First-principles data

crystal; system; functional; TS bond length of the new H-N bond [Å]; TS bond length of the new Si-O bond [Å]; TS bond length of the scissile O-H bond [Å]; TS bond length of the scissile Si-N bond [Å]
hydroxylated m-HfO2(001) (7.6 bridging OH nm⁻²); "reaction O-H* + O-SiH(NMe2)2* → (O)2SiH(NMe2)* + HNMe2 (later ligand exchange; following O-H* + SiH(NMe2)3 → O-SiH(NMe2)2* + HNMe2; the grafted Si is bonded to one O of the surface), A_cell = 1.06 nm²"; r²SCAN+rVV10; 2.53; 2.08; 0.97; 1.75